Computed values

compound & space group & case & functional & remark & result \\
\hline
Co(0001) with adsorbed MoCl$_5$ and no other surface species or termination layer & - & molecular adsorption, coverage 1.19 nm⁻² & r2SCAN+rVV10 & this method missed its lab check; at best metastable, as a reacted form is lower in r2SCAN+rVV10 & E$_{ad}$ (negative values indicate attraction to the surface) -4.73 eV \\
reaction between adsorbed Al(N(CH$_3$)$_2$)2 and adsorbed TaCl$_5$ yielding Al(N(CH$_3$)$_2$)2Cl and TaCl$_4$ adsorbates on aluminum-terminated Al$_3$Ta(110) & - & - & rev-vdW-DF2 & - & Ta-Cl bond length in the transition state (breaking bond) 2.53 Å; forming Al-Cl bond distance at the TS 3.66 Å; imaginary frequency of the transition state (magnitude, rigid slab) 24 1/cm; net Bader charge of the adsorbate at the transition state -2.55 e; zero-point energy correction to the forward activation energy 0.02 eV \\
YAu$_2$ & #139 & at the r2SCAN equilibrium geometry & r2SCAN + Boltzmann transport with a constant relaxation time & this method missed its lab check on Hall coefficients for a constant mean free path; the mean Hall coefficient's sign depends on the scattering that is assumed & ordinary low-field Hall coefficient R$_H$ for B ∥ a at 295 K (negative for electrons) -3.21 ×10⁻¹⁰ m³/C; normal Hall coefficient at 295 K in a weak magnetic field parallel to c (negative for n-type conduction) 1.30 ×10⁻¹⁰ m³/C; direction-averaged ordinary low-field Hall coefficient R$_H$ at 295 K (negative for electrons) -1.71 ×10⁻¹⁰ m³/C \\
isolated system of one neutral tin atom and one neutral osmium atom & - & pair energy minus the sum of the isolated-atom energies, lowest state found & scalar-relativistic LDA & not checked against measurements; lacks spin-orbit coupling, which matters here & interaction potential at an internuclear distance of 1.8 Å 4.232 eV; interaction potential at an internuclear distance of 2 Å -2.040 eV; interaction potential at an internuclear distance of 2.2 Å -4.355 eV \\
periodic (110) heterostructure of alternating B1-phase SrO and BaO layers & - & 1 + 1 cation planes per period, cell relaxed to zero stress, P4mm & r2SCAN+rVV10 & not checked against measurements & normalised weight w_O at the valence band edge 0.86; normalised weight w_Ba at the valence band edge 0.14; fractional contribution of strontium to the conduction band edge 0.60; fractional contribution of barium to the conduction band edge 0.38 \\
gas-phase reaction Al(CH3CH(CH3)O)(CH3)2 + Si(NH2)(OSiH3)3 → Al(NHSi(OSiH3)3)(CH3CH(CH3)O)(CH3) + CH4 & - & second reactant: a molecular model of an amino group on oxide; surface modeled: silicon oxynitride & transition-state theory with Eckart tunneling on ωB97M-V//ωB97X-D3(BJ) & not checked against measurements; overstated, as the saddle lies below the reactants & log10 of the fraction of collisions leading to reaction at 100 °C (high-pressure limit) -9.6; log10 of the fraction of collisions leading to reaction at 200 °C (high-pressure limit) -9.5; log10 of the fraction of collisions leading to reaction at 300 °C (high-pressure limit) -9.4; log10 of the fraction of collisions leading to reaction at 400 °C (high-pressure limit) -9.3 \\
chlorine incorporated in place of oxygen in an amorphous oxide of In, Ga and Zn in the atomic ratio 10:1:1 & - & O site originally coordinated by Ga (1.84 Å) and two In (2.04, 2.14 Å), E$_F$ at the CBM, referenced to ½Cl$_2$ and ½O$_2$ & DD-PBE0 & a learned potential made the glass; not checked against measurements; one site in one model; the ion has left its site, so it's more like an interstitial near a neutral vacancy; includes a lasting rearrangement of the glass & E$_f$ (q = -1) 2.28 eV \\
titanium disilicide & #70 & vacancy-assisted Ru migration, substituting for Ti, as a complex with a vacant Ti site, axes ordered a < b < c & r²SCAN & not checked against measurements & solute–vacancy binding energy (positive = attractive) 0.40 eV \\
the gas-phase addition MoO2I2 + H2 → MoH(O)(OH)I2 & - & - & ωB97X-D3(BJ) & - & change in entropy from reactants to products at 298 K and 1 bar -106.8 J/(mol K); ΣZPE(products) − ΣZPE(reactants) 21.2 kJ mol⁻¹ \\
4H-carborundum & #186 & C self-interstitial (C$_{i}$), μ$_{tot}$(q = 0) = 2 μB, μ$_{tot}$(q = -1) = 1 μB, q = 0 in a metastable atomic configuration & HSE & such values missed their lab check & reorganisation energy λ for q = 0, starting at the q = -1 equilibrium geometry 1.05 eV; Huang–Rhys factor on the q = 0 potential energy surface, starting from the q = -1 structure 24; effective phonon energy ħΩ in charge state 0, along the 0/-1 configuration coordinate 42 meV; reorganisation energy λ for q = -1, starting at the q = 0 equilibrium geometry 0.82 eV; Huang–Rhys factor on the q = -1 potential energy surface, starting from the q = 0 structure 14; effective phonon energy ħΩ in charge state -1, along the 0/-1 configuration coordinate 55 meV \\
SiO$_2$ (amorphous, dried, strained and exposed Si, free OH: 1.4/nm²) & - & surface O atom (bonded to Si, and to Al of the adsorbate; 1.8 Å below the adsorbate-free surface's top heavy atom) beside reacted AlMe2(OiPr) (inserted into a surface Si-O bond), surface coverage 0.69 nm⁻² & PBEsol ΔSCF on r2SCAN+rVV10 geometries & its lab check passed, but had no case like this; one small patch, and a learned potential made the glass; the surface is metastable, as it has a lower form; other products may be lower & O 1s XPS binding energy referred to the vacuum level of the surface before adsorption and calibrated to a single measured peak 536.72 eV; oxygen 1s core-electron binding energy shift (ΔCEBE) from the same level in the substrate -1.46 eV \\
reactant-complex minimum on the gas-phase potential energy surface for HfI$_4$ + Si(O)(OSiH$_3$)$_2$ → Hf(OSiI(OSiH$_3$)$_2$)I3 & - & singlet; second reactant: a molecular model of a silanone, which is an Si=O; surface modeled: silica & ωB97X-D3(BJ) & - & Mayer bond order of the additional Hf–O bond between the two reactants 0.47; total Hirshfeld charge of the reactant 1 fragment 0.17 e \\
zinc monoxide & - & interstitial Pd (Pd$_{i}$), dopant-favourable growth limit, μ_Pd − μ_Pd(elemental) = 0 eV & r2SCAN with HSE06 band edges & a lower state may be missing; the defect may not keep this charge in a larger cell; an unsure finite-size correction; not checked against measurements & formation energy (charge +4, Fermi level at VBM) 1.54 eV \\
gas-phase reaction Hf(MeCp)I3 → Hf(MeCp)I2 + I & - & - & PBE0-D3(BJ) & - & Hf-I bond distance to the departing ligand in the reactant complex 2.713 Å; sum of Wiberg-Mayer bond orders to the leaving ligand 1.07; relaxed force constant of the bond that breaks 152 N/m; Bader charge of the leaving ligand in the reactant -0.56 e; electronic bond dissociation energy without fragment relaxation 404 kJ mol⁻¹ \\
elemental silicon & - & Fe on a lattice site (FeSi), -1 charge state with 1 unpaired e⁻, excluding scattering by free carriers & HSE06 (partly with r2SCAN force constants) + T-matrix and Boltzmann transport & the same calculation in r2SCAN missed its lab check on dopants that give free carriers; leaves out scattering by the defect's spin or reorientation; rough, as its electronic state depends on the k-points & 300 K lattice thermal conductivity at a defect density of 1E17 cm-3 170 W/m·K; phonon thermal conductivity at room temperature and a defect density of 1 × 10¹⁸ cm⁻³ 152 W/m·K; k$_L$ (300 K, defect conc. 1e19 cm⁻³) 107 W/m·K; lattice thermal conductivity at room temperature for a defect concentration of 1 × 10²⁰ cm⁻³ 45.9 W/m·K \\
process e⁻ + NbF$_5$(CO) → NbF$_5$⁻ + CO (DEA, gas phase) & - & - & PBE0-D3(BJ)//ωB97X-D3(BJ) & not checked against measurements & minimum energy thermochemically required for the reaction at 0 K -1.48 eV \\
a parallel bilayer of GaSe-type AlS on H-MoTe2 midway between AbA BccB and AbA CaaC stacking & - & sites lettered from the bottom, anions in capitals, strained to a common lattice & rev-vdW-DF2 in Quantum ESPRESSO on VASP's geometries & not checked against measurements; sensitive to the choice of valence shells & energy relative to AbA BccB stacking 17.36 meV per unit cell \\
(0001)-oriented α-Al$_2$O$_3$ with its surface hydroxylated to 15.3 bridging OH per nm² & - & I atom (bonded to Zr; accepting 2 H bonds from O; one of 4 alike) of intact adsorbed ZrI4, surface coverage 0.73 nm⁻² & PBEsol ΔSCF on r2SCAN+rVV10 geometries & its lab check passed, but had no case like this & I 3d5/2 XPS binding energy referred to the vacuum level of the surface before adsorption and calibrated to a single measured peak 622.98 eV \\
*MoF$_3$ → *MoF$_2$ + *F on t-MoSi$_2$(112) (tetragonal phase, Si-terminated) & - & - & optB88-vdW//rev-vdW-DF2 & this method puts whole depositions too far uphill; the surface itself rearranges & reaction energy with each species adsorbed separately -0.50 eV \\
amorphous InGaZnO_x (In/Ga/Zn molar ratio 1/3/6) & - & Zn atom (with a share of the trapped electrons; neighbours O at 1.93 and 1.98 Å; nearest metal Zn at 2.47 Å; 1.63 Å from the defect) at an O vacancy holding one H (charge -1; as H on metal; the missing O was bonded to 1 Ga and 3 Zn; nearest metals Zn at 1.4 Å, Zn at 1.4 Å, Zn at 1.6 Å, Zn at 3.4 Å and Zn at 3.4 Å) & r²SCAN & not checked against measurements; a learned potential made the glass; metals trap two of the electrons, and in HSE06 such forms are almost never as stable as charge +1; without the cell's charged background, about 0.2 eV higher per unit of positive charge; with the core hole its sign may differ & Zn 1s BE shift (initial state only) vs. mean Zn BE of the defect-free film 0.88 eV; initial-state Zn 1s core-level binding energy shift relative to the same atom in the defect-free structure 0.62 eV \\
elementary step SiH$_3$OC(CH$_3$)(CHC(CH$_3$)(O))* → SiH$_2$OC(CH$_3$)(CHC(CH$_3$)(O))* + H* over the Co/Si-terminated CoSi(100) slab & - & - & r2SCAN+rVV10//rev-vdW-DF2 & not checked against measurements; a lower, chelated state may have been missed; the slab's lower magnetic state isn't used & reaction energy with each species adsorbed separately -0.49 eV \\
bare molybdenum(110) & - & HfCl4 adsorbed on a full inhibitor layer of 3-hexyne (bound by hexyne → C6H9* + ½ H2; 3.3 per nm²), in-plane cell area 1.54 nm² & transition-state theory on optB88-vdW//r2SCAN+rVV10 & not checked against measurements; with estimated vibrations & Arrhenius E$_a$ for molecular desorption at 250 °C 0.50 eV; log10 of the rate coefficient for molecular desorption in s⁻¹ at 150 °C 10.5; log10 of the rate coefficient for molecular desorption in s⁻¹ at 250 °C 11.7; log10 of the rate coefficient for molecular desorption in s⁻¹ at 350 °C 12.5 \\
ruthenium monosilicide & #221 & oxygen atoms inserted at random interstitial positions, 2.8 defects per 100 lattice sites, static lattice, directionally averaged & LDA + Kubo-Greenwood on PBEsol geometries & not checked against measurements & residual (zero-temperature) resistivity 51.3 uOhm cm; ρ$_{res}$/c (c = defect concentration) 18 μΩ cm per % of sites \\
the aqueous cleavage of the Si-O bond of Si(OH)-O at a corner of the cube Si8O12, whose other corners bear H (a cluster model of SiO2) by HF & - & 3 further explicit waters, etchant at 1 mol/L, associative path & ωB97M-V/SMD//B3LYP-D4 & this method missed its lab check; the change with temperature is unreliable & Gibbs energy of activation at 80 °C taken as the largest increase from the reactants or any preceding minimum 70.3 kJ mol⁻¹; log10 of the Eyring rate constant per bond (s⁻¹) at 80 °C and 1 M etchant 2.5 \\